Calculated properties

CaIn(PO4)2 (C2/m); r2SCAN; formation energy from the elements: -2.40 eV atom⁻¹
V2MgO4 (Cm); HSE06; theoretical smallest direct gap: 2.92 eV
Zn2Cu6Si (C2/m); r2SCAN; mean Cu Bader volume: 11.8 Å3; mean Zn Bader volume: 11.7 Å3; mean Si Bader volume: 13.7 Å3
Al3Pt2MgCa2 (Cm); r2SCAN; bandwidth of hyperbolic dispersion: 0.00 eV; mean imaginary dielectric constant ε₂ due to interband transitions at wavelengths of 800 to 2500 nm: 34